Relaxed structures from a DFT study of interstitial Ag at the Frank partial of interstitial type in Si (Fd-3m)

They can include metastable forms and reference structures, such as a clean host or a free molecule. Learned potentials proposed many of the starting structures, and made any amorphous part.

The defect in the dipole's cell (AgSi624, charge +1), relaxed in r2SCAN:
625
Lattice="20.0514 -20.3168 -0.0005 20.2121 20.3168 -0.0013 0 0 15.3992" pbc="T T T"
Si 25.356 -12.394 0.021
Si 18.646 -9.758 0.018
Si 14.114 -9.163 0.003
Si 20.895 -9.01 0.04
Si 14.131 -6.772 0.042
Si 25.556 6.791 0.043
Si 18.797 9.02 0.039
Si 25.577 9.183 0.002
Si 21.045 9.771 0.017
Si 14.34 12.397 0.022
Si 25.369 -10.051 0.06
Si 27.653 -9.523 0.104
Si 27.648 -7.141 0.125
Si 20.916 -6.659 0.08
Si 29.917 -6.581 0.148
Si 23.194 -5.972 0.103
Si 16.365 -5.899 0.067
Si 23.227 -3.595 0.144
Si 16.377 -3.519 0.118
Si 11.797 -2.813 0.12
Si 18.655 -2.738 0.129
Si 21.03 2.751 0.129
Si 27.893 2.846 0.125
Si 23.306 3.535 0.12
Si 16.448 3.604 0.141
Si 23.323 5.915 0.067
Si 16.492 5.98 0.1
Si 9.775 6.561 0.133
Si 18.771 6.669 0.079
Si 12.04 7.139 0.121
Si 12.039 9.519 0.108
Si 14.322 10.053 0.059
Si 29.933 -4.19 0.217
Si 25.51 -2.882 0.182
Si 18.705 -0.366 0.193
Si 20.979 0.38 0.194
Si 14.162 2.894 0.168
Si 9.757 4.164 0.177
Si 25.504 -0.458 0.288
Si 14.172 0.472 0.28
Si 11.912 -0.296 0.425
Si 27.757 0.331 0.482
Si 8.303 -1.339 1.471
Si 31.398 1.379 1.499
Si 6.015 -1.136 1.595
Si 33.738 -1.111 1.646
Si 33.681 1.151 1.589
Si 19.753 -19.146 1.748
Si 35.847 -1.949 1.731
Si 5.956 1.125 1.654
Si 3.847 1.957 1.736
Si 37.82 1.983 1.73
Si 22.097 18.348 1.731
Si 19.953 19.16 1.749
Si 17.564 -15.993 1.835
Si 6.387 -4.768 1.839
Si 8.504 -3.635 1.839
Si 31.189 3.673 1.847
Si 33.311 4.792 1.838
Si 22.134 16.007 1.833
Si 24.119 -16.061 1.868
Si 19.758 -15.202 1.853
Si 26.441 -13.252 1.945
Si 13.081 -13.2 1.867
Si 19.754 -12.871 1.897
Si 15.264 -12.228 1.887
Si 21.988 -12.144 1.919
Si 15.271 -9.872 1.925
Si 10.807 -9.573 1.891
Si 17.499 -9.017 1.947
Si 10.854 -7.194 1.887
Si 33.329 -4.731 1.892
Si 35.626 -4.249 1.864
Si 6.362 4.739 1.897
Si 28.835 7.216 1.889
Si 22.193 9.032 1.945
Si 28.884 9.595 1.891
Si 24.42 9.89 1.924
Si 17.708 12.152 1.918
Si 24.431 12.246 1.885
Si 19.941 12.883 1.896
Si 26.614 13.223 1.865
Si 13.25 13.258 1.942
Si 19.94 15.213 1.851
Si 28.738 -10.441 2.033
Si 22.007 -9.809 1.962
Si 24.283 -9.183 1.987
Si 24.302 -6.82 2.024
Si 17.514 -6.656 1.989
Si 12.975 -6.031 1.971
Si 19.776 -5.882 2.009
Si 12.964 -3.595 2.035
Si 26.719 3.616 2.041
Si 19.912 5.894 2.007
Si 26.714 6.053 1.971
Si 13.107 6.205 2.049
Si 22.173 6.67 1.988
Si 15.386 6.826 2.022
Si 8.693 7.496 2.042
Si 15.409 9.189 1.986
Si 17.684 9.817 1.961
Si 10.955 10.435 2.037
Si 31.003 -7.505 2.054
Si 26.582 -6.203 2.052
Si 26.615 -3.796 2.088
Si 19.804 -3.518 2.051
Si 22.09 -2.786 2.073
Si 15.224 -2.736 2.05
Si 22.114 -0.41 2.127
Si 17.566 0.422 2.125
Si 17.591 2.798 2.068
Si 24.46 2.753 2.052
Si 10.79 3.156 2.136
Si 19.878 3.53 2.05
Si 13.069 3.799 2.084
Si 28.892 -3.152 2.155
Si 15.301 -0.341 2.177
Si 24.378 0.357 2.185
Si 28.816 -0.711 2.446
Si 10.877 0.718 2.424
Si 8.827 -0.069 3.334
Si 30.865 0.085 3.34
Si 5.042 -1.927 3.543
Si 34.658 1.939 3.539
Si 32.532 -1.587 3.558
Si 2.888 -1.158 3.646
Si 36.812 1.17 3.642
Si 7.155 1.596 3.574
Si 20.765 -18.341 3.676
Si 36.846 -1.143 3.656
Si 2.85 1.155 3.661
Si 18.932 18.353 3.672
Si 20.834 -15.999 3.773
Si 23.05 -15.262 3.796
Si 16.468 -15.227 3.765
Si 16.43 -12.905 3.808
Si 23.078 -12.948 3.841
Si 18.643 -12.099 3.826
Si 11.953 -10.23 3.817
Si 9.706 -6.541 3.802
Si 5.184 -4.217 3.755
Si 9.726 -4.151 3.787
Si 32.245 -3.872 3.814
Si 7.445 3.881 3.819
Si 29.96 4.175 3.792
Si 34.511 4.23 3.751
Si 29.984 6.564 3.804
Si 32.12 7.723 3.795
Si 27.738 10.25 3.817
Si 21.052 12.11 3.824
Si 27.783 12.614 3.795
Si 23.264 12.92 3.806
Si 16.616 12.957 3.839
Si 23.229 15.241 3.763
Si 16.647 15.271 3.792
Si 18.863 16.011 3.77
Si 25.357 -12.392 3.87
Si 25.371 -10.049 3.909
Si 18.646 -9.758 3.868
Si 14.114 -9.164 3.853
Si 20.895 -9.01 3.889
Si 14.131 -6.772 3.892
Si 20.918 -6.659 3.93
Si 16.365 -5.899 3.918
Si 23.323 5.914 3.917
Si 16.493 5.979 3.949
Si 18.771 6.669 3.929
Si 25.557 6.79 3.893
Si 18.797 9.019 3.888
Si 25.577 9.182 3.852
Si 21.045 9.77 3.867
Si 14.321 10.055 3.907
Si 14.337 12.399 3.867
Si 27.655 -9.52 3.954
Si 27.651 -7.138 3.972
Si 29.915 -6.558 3.987
Si 23.196 -5.97 3.952
Si 29.934 -4.16 4.038
Si 23.236 -3.595 3.992
Si 16.377 -3.519 3.969
Si 25.522 -2.883 4.02
Si 11.797 -2.813 3.97
Si 18.654 -2.738 3.98
Si 18.704 -0.366 4.043
Si 20.978 0.38 4.045
Si 21.03 2.751 3.979
Si 27.891 2.832 3.973
Si 14.162 2.893 4.018
Si 23.307 3.534 3.97
Si 16.448 3.603 3.99
Si 9.757 4.164 4.027
Si 9.775 6.561 3.982
Si 12.04 7.139 3.971
Si 12.038 9.52 3.957
Si 25.512 -0.461 4.132
Si 14.172 0.472 4.129
Si 11.912 -0.296 4.275
Si 27.77 0.313 4.285
Si 8.303 -1.339 5.322
Si 31.391 1.359 5.321
Si 6.016 -1.136 5.446
Si 33.677 1.148 5.439
Si 33.745 -1.114 5.477
Si 5.956 1.125 5.504
Si 19.753 -19.146 5.595
Si 35.852 -1.948 5.582
Si 3.847 1.957 5.587
Si 37.819 1.982 5.576
Si 22.093 18.348 5.577
Si 19.946 19.16 5.591
Si 24.119 -16.06 5.718
Si 17.563 -15.994 5.683
Si 19.758 -15.202 5.702
Si 13.08 -13.205 5.715
Si 19.754 -12.871 5.746
Si 15.263 -12.23 5.736
Si 10.806 -9.574 5.741
Si 10.854 -7.195 5.737
Si 6.387 -4.768 5.689
Si 33.334 -4.735 5.737
Si 35.628 -4.247 5.713
Si 8.504 -3.635 5.689
Si 31.188 3.655 5.689
Si 6.363 4.74 5.747
Si 33.307 4.785 5.685
Si 28.835 7.214 5.739
Si 28.884 9.593 5.741
Si 24.43 12.247 5.735
Si 19.941 12.882 5.744
Si 26.613 13.224 5.715
Si 19.941 15.213 5.698
Si 22.134 16.007 5.681
Si 26.441 -13.251 5.794
Si 21.988 -12.144 5.769
Si 15.271 -9.873 5.775
Si 22.008 -9.808 5.811
Si 24.283 -9.182 5.836
Si 17.499 -9.018 5.796
Si 17.515 -6.656 5.838
Si 12.975 -6.032 5.821
Si 26.714 6.051 5.821
Si 22.173 6.671 5.837
Si 22.192 9.032 5.795
Si 15.41 9.188 5.833
Si 17.684 9.817 5.809
Si 24.42 9.89 5.773
Si 17.708 12.152 5.765
Si 13.251 13.256 5.791
Si 28.739 -10.44 5.881
Si 31 -7.494 5.894
Si 24.303 -6.819 5.873
Si 26.583 -6.201 5.898
Si 19.777 -5.882 5.858
Si 26.618 -3.793 5.933
Si 12.964 -3.595 5.885
Si 19.807 -3.518 5.9
Si 22.094 -2.786 5.919
Si 15.223 -2.737 5.9
Si 17.59 2.798 5.918
Si 24.462 2.751 5.901
Si 19.877 3.531 5.899
Si 26.721 3.613 5.886
Si 13.069 3.798 5.933
Si 19.912 5.894 5.857
Si 13.107 6.204 5.898
Si 15.386 6.825 5.871
Si 8.693 7.497 5.892
Si 10.954 10.442 5.883
Si 28.895 -3.147 5.991
Si 22.119 -0.41 5.976
Si 15.3 -0.341 6.027
Si 17.564 0.422 5.975
Si 24.385 0.356 6.029
Si 10.79 3.156 5.986
Si 28.805 -0.707 6.28
Si 10.877 0.719 6.274
Si 8.828 -0.069 7.184
Si 30.86 0.077 7.171
Si 5.038 -1.927 7.392
Si 32.527 -1.594 7.38
Si 7.155 1.596 7.424
Si 34.665 1.948 7.376
Si 20.762 -18.342 7.526
Si 2.884 -1.158 7.494
Si 36.858 -1.141 7.502
Si 2.848 1.155 7.511
Si 36.816 1.172 7.491
Si 18.941 18.352 7.521
Si 20.833 -16 7.622
Si 23.049 -15.262 7.645
Si 16.469 -15.225 7.614
Si 5.183 -4.216 7.604
Si 9.726 -4.15 7.637
Si 29.963 4.166 7.638
Si 34.512 4.236 7.599
Si 32.121 7.72 7.644
Si 27.783 12.615 7.644
Si 23.228 15.241 7.613
Si 16.654 15.268 7.636
Si 18.868 16.011 7.618
Si 16.43 -12.904 7.657
Si 23.078 -12.948 7.69
Si 25.357 -12.392 7.72
Si 18.643 -12.098 7.675
Si 11.953 -10.232 7.666
Si 18.647 -9.758 7.718
Si 14.114 -9.165 7.703
Si 20.895 -9.009 7.739
Si 14.13 -6.773 7.742
Si 9.705 -6.541 7.652
Si 32.245 -3.877 7.656
Si 7.445 3.881 7.669
Si 29.986 6.559 7.653
Si 25.556 6.792 7.74
Si 18.797 9.02 7.738
Si 25.576 9.183 7.701
Si 21.045 9.771 7.717
Si 27.737 10.251 7.665
Si 21.051 12.111 7.673
Si 14.341 12.393 7.712
Si 23.263 12.92 7.656
Si 16.619 12.955 7.687
Si 25.371 -10.049 7.758
Si 27.655 -9.521 7.803
Si 27.651 -7.138 7.818
Si 20.918 -6.658 7.779
Si 29.915 -6.558 7.833
Si 23.197 -5.97 7.8
Si 16.365 -5.899 7.767
Si 23.237 -3.594 7.84
Si 16.377 -3.519 7.817
Si 11.797 -2.813 7.82
Si 18.653 -2.738 7.828
Si 21.029 2.752 7.828
Si 27.89 2.832 7.821
Si 23.306 3.535 7.817
Si 16.448 3.604 7.84
Si 23.323 5.915 7.766
Si 16.492 5.98 7.799
Si 9.775 6.561 7.832
Si 18.771 6.669 7.779
Si 12.04 7.139 7.819
Si 12.039 9.52 7.801
Si 14.323 10.05 7.755
Si 29.933 -4.16 7.876
Si 25.522 -2.882 7.864
Si 18.703 -0.366 7.891
Si 20.977 0.38 7.891
Si 14.162 2.894 7.868
Si 9.757 4.164 7.877
Si 25.514 -0.46 7.982
Si 14.172 0.472 7.98
Si 11.912 -0.296 8.125
Si 27.773 0.315 8.129
Si 31.405 1.356 9.141
Si 8.302 -1.339 9.171
Si 6.014 -1.136 9.295
Si 33.778 -1.09 9.259
Si 33.689 1.168 9.284
Si 19.752 -19.146 9.446
Si 35.868 -1.953 9.429
Si 5.955 1.125 9.353
Si 3.846 1.956 9.436
Si 37.818 1.983 9.427
Si 22.094 18.349 9.429
Si 19.948 19.16 9.444
Si 17.564 -15.993 9.532
Si 6.386 -4.768 9.539
Si 8.503 -3.635 9.539
Si 31.186 3.652 9.542
Si 33.307 4.783 9.535
Si 19.94 15.214 9.55
Si 22.134 16.007 9.532
Si 24.118 -16.061 9.567
Si 19.759 -15.202 9.551
Si 26.441 -13.252 9.644
Si 13.079 -13.206 9.565
Si 19.754 -12.871 9.596
Si 15.263 -12.231 9.586
Si 21.989 -12.143 9.618
Si 15.27 -9.874 9.624
Si 10.806 -9.574 9.59
Si 17.499 -9.018 9.646
Si 10.854 -7.195 9.586
Si 33.35 -4.75 9.561
Si 35.639 -4.252 9.559
Si 6.362 4.739 9.597
Si 28.835 7.216 9.584
Si 22.192 9.032 9.645
Si 28.884 9.595 9.589
Si 24.42 9.889 9.624
Si 17.708 12.152 9.616
Si 24.43 12.246 9.585
Si 19.941 12.883 9.595
Si 13.258 13.245 9.638
Si 26.613 13.223 9.565
Si 28.738 -10.442 9.73
Si 22.008 -9.808 9.661
Si 24.284 -9.182 9.685
Si 31.007 -7.506 9.732
Si 24.304 -6.818 9.722
Si 17.514 -6.657 9.688
Si 26.585 -6.2 9.745
Si 12.975 -6.032 9.67
Si 19.776 -5.882 9.707
Si 12.964 -3.595 9.735
Si 19.804 -3.518 9.748
Si 15.224 -2.736 9.75
Si 24.459 2.754 9.748
Si 19.878 3.53 9.749
Si 26.717 3.619 9.73
Si 19.912 5.894 9.707
Si 26.713 6.054 9.668
Si 13.107 6.206 9.748
Si 22.173 6.67 9.687
Si 15.386 6.826 9.721
Si 8.693 7.495 9.742
Si 15.41 9.189 9.684
Si 17.684 9.817 9.66
Si 10.955 10.433 9.729
Si 26.617 -3.791 9.777
Si 28.895 -3.144 9.831
Si 22.089 -2.786 9.764
Si 22.113 -0.409 9.823
Si 17.566 0.422 9.825
Si 17.591 2.799 9.768
Si 10.79 3.156 9.836
Si 13.069 3.799 9.783
Si 15.301 -0.341 9.877
Si 24.375 0.359 9.871
Si 28.822 -0.688 10.135
Si 10.877 0.718 10.124
Si 8.827 -0.069 11.034
Si 30.897 0.111 11.033
Si 5.039 -1.927 11.242
Si 32.674 -1.588 11.221
Si 34.661 1.945 11.24
Si 2.885 -1.158 11.344
Si 36.814 1.173 11.342
Si 7.155 1.596 11.273
Si 20.763 -18.342 11.376
Si 36.852 -1.14 11.358
Si 2.849 1.155 11.361
Si 34.513 4.235 11.449
Si 18.937 18.354 11.373
Si 20.833 -16 11.472
Si 23.049 -15.262 11.495
Si 16.47 -15.226 11.463
Si 16.431 -12.904 11.507
Si 23.077 -12.949 11.54
Si 18.644 -12.098 11.525
Si 11.953 -10.231 11.515
Si 9.706 -6.541 11.502
Si 5.183 -4.216 11.454
Si 9.726 -4.151 11.486
Si 32.28 -3.897 11.49
Si 7.445 3.881 11.518
Si 29.959 4.173 11.487
Si 29.983 6.564 11.499
Si 32.12 7.722 11.493
Si 27.738 10.25 11.515
Si 21.051 12.111 11.524
Si 27.783 12.614 11.494
Si 23.263 12.92 11.506
Si 16.618 12.956 11.539
Si 23.228 15.241 11.463
Si 16.65 15.269 11.493
Si 18.865 16.011 11.47
Si 25.357 -12.394 11.57
Si 25.369 -10.05 11.608
Si 18.646 -9.758 11.567
Si 14.114 -9.164 11.552
Si 20.895 -9.01 11.588
Si 14.131 -6.772 11.591
Si 20.916 -6.659 11.628
Si 23.195 -5.971 11.649
Si 16.365 -5.899 11.617
Si 23.323 5.915 11.616
Si 16.492 5.98 11.65
Si 18.771 6.669 11.628
Si 25.557 6.79 11.592
Si 18.797 9.02 11.588
Si 25.577 9.182 11.552
Si 21.045 9.771 11.567
Si 14.322 10.053 11.608
Si 14.34 12.397 11.569
Si 27.655 -9.524 11.652
Si 27.648 -7.141 11.667
Si 29.926 -6.608 11.685
Si 29.928 -4.217 11.695
Si 23.227 -3.594 11.686
Si 16.377 -3.519 11.668
Si 25.508 -2.874 11.697
Si 11.797 -2.813 11.669
Si 18.655 -2.738 11.678
Si 18.705 -0.366 11.742
Si 20.979 0.38 11.743
Si 21.03 2.752 11.679
Si 27.88 2.846 11.667
Si 14.162 2.894 11.717
Si 23.307 3.535 11.668
Si 16.448 3.604 11.69
Si 9.757 4.164 11.726
Si 9.775 6.561 11.682
Si 12.04 7.14 11.67
Si 12.039 9.521 11.653
Si 25.5 -0.452 11.822
Si 14.172 0.472 11.829
Si 11.912 -0.296 11.974
Si 27.748 0.338 11.964
Ag 30.714 -1.881 12.856
Si 8.303 -1.339 13.021
Si 31.401 1.396 13.027
Si 6.015 -1.136 13.145
Si 33.684 1.16 13.146
Si 33.792 -1.099 13.203
Si 5.956 1.125 13.203
Si 19.752 -19.146 13.296
Si 35.887 -1.953 13.297
Si 3.846 1.957 13.286
Si 37.819 1.982 13.278
Si 22.093 18.349 13.278
Si 19.947 19.159 13.295
Si 24.119 -16.061 13.417
Si 17.563 -15.993 13.383
Si 19.757 -15.203 13.402
Si 13.083 -13.196 13.415
Si 19.753 -12.872 13.446
Si 15.266 -12.226 13.436
Si 10.807 -9.574 13.44
Si 10.854 -7.195 13.436
Si 6.386 -4.768 13.389
Si 33.338 -4.735 13.444
Si 35.633 -4.249 13.416
Si 8.504 -3.635 13.388
Si 31.194 3.686 13.388
Si 6.363 4.739 13.447
Si 33.317 4.797 13.385
Si 28.836 7.214 13.436
Si 28.885 9.593 13.439
Si 24.43 12.246 13.435
Si 19.941 12.883 13.445
Si 26.613 13.223 13.414
Si 19.939 15.214 13.4
Si 22.133 16.007 13.382
Si 26.441 -13.252 13.494
Si 21.987 -12.146 13.468
Si 15.272 -9.87 13.474
Si 22.005 -9.811 13.511
Si 24.28 -9.188 13.536
Si 17.5 -9.016 13.496
Si 17.515 -6.655 13.538
Si 12.975 -6.032 13.52
Si 26.714 6.054 13.522
Si 22.173 6.67 13.537
Si 22.193 9.032 13.495
Si 15.41 9.189 13.535
Si 17.684 9.817 13.51
Si 24.42 9.889 13.473
Si 17.708 12.152 13.467
Si 13.257 13.255 13.495
Si 28.739 -10.441 13.582
Si 31.009 -7.506 13.606
Si 24.293 -6.826 13.572
Si 26.575 -6.217 13.599
Si 19.777 -5.881 13.557
Si 26.54 -3.809 13.625
Si 12.964 -3.595 13.584
Si 19.806 -3.518 13.599
Si 22.093 -2.785 13.618
Si 15.224 -2.736 13.6
Si 17.591 2.798 13.618
Si 24.461 2.754 13.601
Si 19.878 3.53 13.599
Si 26.718 3.617 13.588
Si 13.069 3.799 13.633
Si 19.912 5.894 13.557
Si 13.107 6.206 13.598
Si 15.386 6.826 13.571
Si 8.693 7.496 13.592
Si 10.956 10.434 13.585
Si 28.817 -3.25 13.746
Si 22.118 -0.409 13.676
Si 15.3 -0.341 13.727
Si 17.566 0.422 13.674
Si 24.383 0.358 13.729
Si 10.791 3.156 13.686
Si 28.733 -0.657 13.996
Si 10.877 0.718 13.974
Si 8.828 -0.069 14.883
Si 30.841 0.147 14.898
Si 5.039 -1.927 15.092
Si 32.527 -1.562 15.102
Si 7.155 1.596 15.123
Si 34.664 1.947 15.092
Si 20.763 -18.342 15.226
Si 2.885 -1.158 15.194
Si 36.866 -1.138 15.221
Si 2.848 1.155 15.21
Si 36.817 1.174 15.194
Si 18.947 18.353 15.229
Si 20.833 -16 15.322
Si 23.049 -15.262 15.345
Si 16.469 -15.225 15.315
Si 5.183 -4.216 15.304
Si 9.727 -4.151 15.336
Si 29.967 4.177 15.341
Si 34.512 4.236 15.303
Si 32.122 7.724 15.344
Si 27.784 12.614 15.344
Si 23.228 15.241 15.313
Si 16.649 15.269 15.345
Si 18.865 16.011 15.322
Si 16.43 -12.904 15.357
Si 23.077 -12.949 15.39
Si 18.643 -12.098 15.375
Si 11.953 -10.229 15.366
Si 9.706 -6.541 15.351
Si 32.243 -3.864 15.362
Si 7.445 3.881 15.368
Si 29.985 6.567 15.353
Si 27.738 10.25 15.365
Si 21.052 12.111 15.374
Si 23.263 12.92 15.356
Si 16.618 12.955 15.39
